First-principles data

formula	space group	system	functional	remark	result	experiment
hexagonal OS3Sb3	P63/m, No. 176	-	LDA	doubtful	density of states within about 0.4 eV of the Fermi level 0.292 states/eV per atom	-
orthorhombic Cr6Ga6Mn	Immm, No. 71	-	SCAN	doubtful	density of states within about 0.4 eV of the Fermi level 0.544 states/eV per atom; spin polarisation near the Fermi level 1.60 %; largest spin moment on one atom 3.966 μB	-
C14 Os2Y	P63/mmc, No. 194	+1.2% equibiaxial strain in (0001)	r²SCAN	-	density of states within about 0.4 eV of the Fermi level 0.917 states/eV per atom; mean in-plane stress, positive in tension 2.811 GPa	-
tetragonal AsCHf4	I41md, No. 109	-	GGA-PBEsol	-	density of states within about 0.4 eV of the Fermi level 0.442 states/eV per atom	-
trigonal Cl6CsFeMn	P-31m, No. 162	-	WC	-	density of states within about 0.4 eV of the Fermi level 0.564 states/eV per atom; spin polarisation near the Fermi level -22.66 %; largest spin moment on one atom 4.250 μB	-
monoclinic S6Si5	C2/m, No. 12	uniaxial strain ∥ [100]: +1.6%	HSE	-	density of states within about 0.4 eV of the Fermi level 0.232 states/eV per atom	-
monoclinic Al4Co4NbTaTi2	Cm, No. 8	-1.5% equibiaxial strain in (001)	GGA-PBEsol	-	density of states within about 0.4 eV of the Fermi level 0.629 states/eV per atom; energy relative to the unstrained cell 5.203 meV/atom; mean in-plane stress, positive in tension -4.097 GPa	-
rhombohedral In3Sc3Se8Sn	R-3m, No. 166	-	GGA-PBEsol	-	density of states within about 0.4 eV of the Fermi level 0.215 states/eV per atom	-
orthorhombic SrMoO3 (strontium molybdate(IV))	Imma, No. 74	+1.6% (001) biaxial strain, out-of-plane dimension fixed	r²SCAN	-	density of states within about 0.4 eV of the Fermi level 0.397 states/eV per atom; energy relative to the unstrained cell 8.621 meV/atom; mean in-plane stress, positive in tension 6.659 GPa	-
tetragonal As2BaCrCu	I-4m2, No. 119	magnetic ordering: UUD	HSE	-	density of states within about 0.4 eV of the Fermi level 0.315 states/eV per atom; spin polarisation near the Fermi level 16.27 %; largest spin moment on one atom 3.328 μB	-
Al5GaAs5Se	P1	on the lattice of ScAl5As5Se	LDA	-	density of states within about 0.4 eV of the Fermi level 0.350 states/eV per atom	-
monoclinic Ag2Cu9IrNi3	Cm, No. 8	-	HISS	-	density of states within about 0.4 eV of the Fermi level 0.246 states/eV per atom; spin polarisation near the Fermi level -5.72 %; largest spin moment on one atom 0.975 μB	-
Ti2NbAl9	C2/m	+1% biaxial strain in the (001) plane	LDA	-	density of states within about 0.4 eV of the Fermi level 0.362 states/eV per atom	-
RaSrCaFeS6	F-43m	spins alternating (111) planes	r²SCAN	-	density of states within about 0.4 eV of the Fermi level 0.594 states/eV per atom; largest spin moment on one atom 2.526 μB	-
TiWRu3Co2Ni	I212121	at 4 GPa	r²SCAN	-	density of states within about 0.4 eV of the Fermi level 0.908 states/eV per atom	-
tetragonal Cu2InLuNi2	P-4m2, No. 115	-	r²SCAN	-	density of states within about 0.4 eV of the Fermi level 0.602 states/eV per atom	-
MnFeSn	Pnma	-	HSE	-	density of states within about 0.4 eV of the Fermi level 0.273 states/eV per atom; spin polarisation near the Fermi level -11.59 %; largest spin moment on one atom 4.108 μB	-
USb2	P4/nmm	+1.5% uniaxial strain along [110], other dimensions held	r²SCAN	-	density of states within about 0.4 eV of the Fermi level 0.822 states/eV per atom; largest spin moment on one atom 2.110 μB	unstrained USb2 (ZrSiS type, P4/nmm): ordered moment = 1.9 μB (for U)
orthorhombic Al4Ce2PdPt5	Cmmm, No. 65	with the lattice vectors of Ca2PdPt5Al4	HSEsol	doubtful	density of states within about 0.4 eV of the Fermi level 0.356 states/eV per atom	-
monoclinic Mo3NbS7Se	Cm, No. 8	-	HSE06+D3(BJ)	-	density of states within about 0.4 eV of the Fermi level 0.207 states/eV per atom	-
tetragonal BiFe2Pd9	I4/mmm, No. 139	pressurized to 2.5 GPa	r²SCAN	not the ground state	density of states within about 0.4 eV of the Fermi level 0.629 states/eV per atom; spin polarisation near the Fermi level -40.99 %; largest spin moment on one atom 3.625 μB	-
CrSb2	Pnn2	+2% uniaxial strain along [100], other dimensions held	LDA	-	density of states within about 0.4 eV of the Fermi level 0.420 states/eV per atom; largest spin moment on one atom 2.986 μB	unstrained CrSb2 (phase not stated): ordered moment = 1.94 μB (for Cr, 4 K, neutron diffraction)
Sc6Zr3SO2	C2/m	-	HSE	-	density of states within about 0.4 eV of the Fermi level 0.603 states/eV per atom	-
Ta2Co3NiSi6	R3m	at 3 GPa	GGA-PBEsol	-	density of states within about 0.4 eV of the Fermi level 0.359 states/eV per atom	-
orthorhombic Ag6CdMg5	Immm, No. 71	-	r²SCAN	-	density of states within about 0.4 eV of the Fermi level 0.260 states/eV per atom; shear modulus (Hill average) 33.88 GPa; Young's modulus (Hill average) 88.10 GPa; Poisson's ratio (Hill average) 0.300; longitudinal speed of sound in a polycrystal 4.198 km/s; transverse speed of sound in a polycrystal 2.243 km/s	-
tetragonal Sb2Sc	P4/nmm, No. 129	-	PBEsol+SOC	-	density of states within about 0.4 eV of the Fermi level 0.583 states/eV per atom	-
hexagonal Pd15Pt	P-6m2, No. 187	-	LAK	-	density of states within about 0.4 eV of the Fermi level 1.982 states/eV per atom	-
tetragonal Cu2MnPt	I4/mmm, No. 139	120° spiral spin structure	GGA-PBEsol	-	density of states within about 0.4 eV of the Fermi level 0.494 states/eV per atom; largest spin moment on one atom 3.611 μB; energy relative to the parallel start 93.49 meV per Mn atom	-
BaNbP2O8	P-3m1	+1.12% shear strain between [0001] and [1-100]	TM	doubtful: a missing or small moment may come from starting with too little spin, or none	density of states within about 0.4 eV of the Fermi level 0.379 states/eV per atom	-
orthorhombic HfPd	Pmma, No. 51	with the lattice vectors of TiPd	WC	-	density of states within about 0.4 eV of the Fermi level 0.736 states/eV per atom	-
orthorhombic NbNiSi7W3	Pmm2, No. 25	-	GGA-PBEsol	-	density of states within about 0.4 eV of the Fermi level 0.532 states/eV per atom	-
rhombohedral Nb4Se10W	R3m, No. 160	-1.5% equibiaxial strain in (0001)	GFN1-xTB (tight binding)	-	density of states within about 0.4 eV of the Fermi level 0.890 states/eV per atom	-